Calculated properties

YSeF in P63/mmc / r²SCAN / conduction-band density-of-states effective mass: 1.6 m0 / effective density of states for electrons at T = 300 K: 4.9e+19 cm^-3 / spacing of the two lowest CBs: 0.05 eV / mh*: 0.73 m0 / density of states effective mass of holes: 1.3 m0 / NV (300 K): 3.7e+19 cm^-3